Simulation summary

rhombohedral Sn2AsSe in R-3m
functional: r²SCAN+rVV10
real dielectric function ε1(633 nm): 3.1
absorptive part ε2 of the complex permittivity for 633 nm light: 61